{"formula": "La2MgGaN", "sg": "P4/mmm", "xc": "DFT (r2SCAN)", "electronic density of states at the Fermi level N(EF) [per eV per atom]": 0.27}
{"formula": "Y₆Zn₂₃C", "sg": "No. 225", "xc": "DFT (r2SCAN)", "electronic density of states at the Fermi level N(EF) [per eV per atom]": 0.34}